DFT results

Compound; Case; Method; Remark; Effective correlation energy U [eV]
peroxide defect formed by hole self-trapping (charge state +2) in a-InGaZnO₄; in the few-Å vicinity of a VBM O atom, initially threefold coordinated (Zn 1.91 Å, In 2.04 Å, In 2.10 Å); HISS; "a learned potential made the glass; not checked against measurements, and a related check on crystals missed; a single hole may be bound too weakly; one site in one model"; -0.70